With harmonic transition-state theory on RPBE//rev-vdW-DF2, we obtain for the reaction CHCCHCCHCHO* → CHCCHCCHCO* + H* on Ru(0001) a log10(k$_{f}$/s⁻¹) at 200 °C of 12.9, a log10(k$_{f}$/s⁻¹) at 300 °C of 12.9, a log10(k$_{f}$/s⁻¹) at 400 °C of 13.0, a log10 of the reverse rate constant in s⁻¹ at 300 °C, per site at unit coverages of 8.4 and a log10 of the reaction probability per incident gas molecule at 300 °C of 0.0. Calculations on the reaction H2* → 2 H* on Si-terminated C54-TiSi2(111) with harmonic transition-state theory on r2SCAN+rVV10//rev-vdW-DF2 (remark: the same calculation in rev-vdW-DF2 missed its lab check on barriers; DFT didn't follow the whole path) yield a log10(k$_{f}$/s⁻¹) at 200 °C of 8.5, a log10(k$_{f}$/s⁻¹) at 300 °C of 8.6, a log10(k$_{f}$/s⁻¹) at 400 °C of 8.7, a log10 of the reverse rate constant in s⁻¹ at 300 °C, per site at unit coverages of 7.3 and a log10 of the reaction probability per incident gas molecule at 300 °C of -2.7. With harmonic transition-state theory on rev-vdW-DF2, we obtain for the elementary step (CH$_{3}$)$_{3}$CNH$_{2}$* + * → CH$_{3}$C(CH$_{2}$)(CH$_{3}$)NH$_{2}$* + H* on Cu(111) (remark: this method missed its lab check on barriers) a log10(k$_{f}$/s⁻¹) at 200 °C of -1.8, a log10(k$_{f}$/s⁻¹) at 300 °C of 0.7, a log10(k$_{f}$/s⁻¹) at 400 °C of 2.4, a log10 of the reverse rate constant in s⁻¹ at 300 °C, per site at unit coverages of 7.3 and a log10 of the reaction probability per incident gas molecule at 300 °C of -8.9. Calculations on the dissociation of adsorbed CH$_{3}$CHCH$_{2}$ into adsorbed CH$_{3}$CHCH and H on the Al/Ni-terminated NiAl(110) surface with harmonic transition-state theory on optB88-vdW//rev-vdW-DF2 (remark: the same calculation in rev-vdW-DF2 missed its lab check on barriers) yield a log10(k$_{f}$/s⁻¹) at 200 °C of 4.7, a log10(k$_{f}$/s⁻¹) at 300 °C of 6.0, a log10(k$_{f}$/s⁻¹) at 400 °C of 7.0, a log10 of the reverse rate constant in s⁻¹ at 300 °C, per site at unit coverages of 6.4 and a log10 of the reaction probability per incident gas molecule at 300 °C of -8.0. With harmonic transition-state theory on RPBE//rev-vdW-DF2, we obtain for the reaction CH3C(O)NC* + O* → CH2C(O)NC* + OH* on Ni(111) a log10 of the forward rate constant in site⁻¹ s⁻¹ at 200 °C and unit coverages of -2.5, a log10 of the forward rate constant in site⁻¹ s⁻¹ at 300 °C and unit coverages of 0.1, a log10 of the forward rate constant in site⁻¹ s⁻¹ at 400 °C and unit coverages of 1.9 and a log10 of the reverse rate constant in s⁻¹ at 300 °C, per site at unit coverages of 13.0. With harmonic transition-state theory on r2SCAN+rVV10//rev-vdW-DF2, we obtain for the reaction HCO* → CH* + O* on Si-terminated tetragonal WSi2(112) (remark: the same calculation in rev-vdW-DF2 missed its lab check on barriers) a log10(k$_{f}$/s⁻¹) at 200 °C of 4.3, a log10(k$_{f}$/s⁻¹) at 300 °C of 5.9 and a log10(k$_{f}$/s⁻¹) at 400 °C of 7.0. Calculations on the RhCl(PF3)2* + H* → Rh(PF3)2* + HCl* step on the (111) surface of Rh with harmonic transition-state theory on RPBE//rev-vdW-DF2 (remark: probably too high; only an estimate, as no saddle converged) yield a log10 of the forward rate constant in site⁻¹ s⁻¹ at 200 °C and unit coverages of 4.2, a log10 of the forward rate constant in site⁻¹ s⁻¹ at 300 °C and unit coverages of 6.2, a log10 of the forward rate constant in site⁻¹ s⁻¹ at 400 °C and unit coverages of 7.7 and a log10 of the reverse rate constant in s⁻¹ at 300 °C, per site at unit coverages of 13.0. With harmonic transition-state theory on RPBE//rev-vdW-DF2, we obtain for the elementary step MoO$_{2}$Cl* + * → MoOCl* + O* on Mo(110) a log10(k$_{f}$/s⁻¹) at 200 °C of 9.6, a log10(k$_{f}$/s⁻¹) at 300 °C of 10.2, a log10(k$_{f}$/s⁻¹) at 400 °C of 10.6 and a log10 of the reverse rate constant in s⁻¹ at 300 °C, per site at unit coverages of 4.2. Calculations on cyclo[C(CH$_{2}$CH$_{3}$)(SiI$_{2}$)CHCHCHCH]* -> cyclo[C(CH$_{2}$CH$_{3}$)(SiI)CHCHCHCH]* + I* on Si-terminated NiSi$_{2}$(111) with harmonic transition-state theory on RPBE//rev-vdW-DF2 yield a log10(k$_{f}$/s⁻¹) at 200 °C of 7.8, a log10(k$_{f}$/s⁻¹) at 300 °C of 8.7, a log10(k$_{f}$/s⁻¹) at 400 °C of 9.3 and a log10 of the reverse rate constant in s⁻¹ at 300 °C, per site at unit coverages of 2.3. With harmonic transition-state theory on optB88-vdW//rev-vdW-DF2, we obtain for SiCl$_{3}$CH$_{2}$CHCH$_{2}$(ads) → CH$_{2}$CHCH$_{2}$(ads) + SiCl$_{3}$(ads) on RhSi(011) with Si termination, MnP structure type, axes b < a < c (remark: the same calculation in rev-vdW-DF2 missed its lab check on barriers) a log10(k$_{f}$/s⁻¹) at 200 °C of -0.1, a log10(k$_{f}$/s⁻¹) at 300 °C of 2.4, a log10(k$_{f}$/s⁻¹) at 400 °C of 4.1, a log10 of the reverse rate constant in s⁻¹ at 300 °C, per site at unit coverages of -4.6 and a log10 of the reaction probability per incident gas molecule at 300 °C of -6.5. With harmonic transition-state theory on optB88-vdW//rev-vdW-DF2, we obtain for the reaction CH3CH(C)NC(CH3)O* → CH3C(O)N* + CH3CHC* on Co(0001) (remark: the same calculation in rev-vdW-DF2 missed its lab check on barriers) a log10(k$_{f}$/s⁻¹) at 200 °C of 5.1, a log10(k$_{f}$/s⁻¹) at 300 °C of 6.5, a log10(k$_{f}$/s⁻¹) at 400 °C of 7.5 and a log10 of the reverse rate constant in s⁻¹ at 300 °C, per site at unit coverages of 2.1. With harmonic transition-state theory on r2SCAN+rVV10//rev-vdW-DF2, we obtain for the reaction Mo(Cp)* → Mo* + (Cp)* on Mo/N-terminated β-Mo2N(001) (remark: the same calculation in rev-vdW-DF2 missed its lab check on barriers; no saddle, and the path may rise further) a log10(k$_{f}$/s⁻¹) at 200 °C of 0.9, a log10(k$_{f}$/s⁻¹) at 300 °C of 3.0, a log10(k$_{f}$/s⁻¹) at 400 °C of 4.5 and a log10 of the reverse rate constant in s⁻¹ at 300 °C, per site at unit coverages of 11.8. Calculations on the reaction Ti(CH3C(CH2)CH3)(CH3)Cl2* → Ti(CH3)Cl2* + CH3C(CH2)CH3* on Al-terminated γ-TiAl(110) with harmonic transition-state theory on r2SCAN+rVV10//rev-vdW-DF2 (remark: the same calculation in rev-vdW-DF2 missed its lab check on barriers; no saddle, as the path falls straight to the products; the slab's lower magnetic state isn't used) yield a log10(k$_{f}$/s⁻¹) at 200 °C of 12.3, a log10(k$_{f}$/s⁻¹) at 300 °C of 12.8 and a log10(k$_{f}$/s⁻¹) at 400 °C of 13.1. With harmonic transition-state theory on r2SCAN+rVV10//rev-vdW-DF2, we obtain for the reaction Hf(N(CH3)2)N* → HfN* + N(CH3)2* on Hf/N-terminated HfN(100) (remark: the same calculation in rev-vdW-DF2 missed its lab check on barriers; the program warned about an electronic state) a log10(k$_{f}$/s⁻¹) at 200 °C of 2.8, a log10(k$_{f}$/s⁻¹) at 300 °C of 4.6, a log10(k$_{f}$/s⁻¹) at 400 °C of 5.8 and a log10 of the reverse rate constant in s⁻¹ at 300 °C, per site at unit coverages of 8.5. With harmonic transition-state theory on r2SCAN+rVV10//rev-vdW-DF2, we obtain for the dissociation step *CHCHCHCC → *CHCHCH + *C2 on the Al-terminated (001) facet of theta-phase CuAl$_{2}$ (remark: the same calculation in rev-vdW-DF2 missed its lab check on barriers) a log10(k$_{f}$/s⁻¹) at 200 °C of 3.1, a log10(k$_{f}$/s⁻¹) at 300 °C of 4.9, a log10(k$_{f}$/s⁻¹) at 400 °C of 6.2 and a log10 of the reverse rate constant in s⁻¹ at 300 °C, per site at unit coverages of 8.2. Calculations on Ta(NH$_{2}$)F* → Ta(HF)(NH)* on the N-terminated ε-TaN(10-11) surface with harmonic transition-state theory on r2SCAN+rVV10//rev-vdW-DF2 (remark: the same calculation in rev-vdW-DF2 missed its lab check on barriers) yield a log10(k$_{f}$/s⁻¹) at 200 °C of -13.2, a log10(k$_{f}$/s⁻¹) at 300 °C of -8.4, a log10(k$_{f}$/s⁻¹) at 400 °C of -5.1 and a log10 of the reverse rate constant in s⁻¹ at 300 °C of 10.5.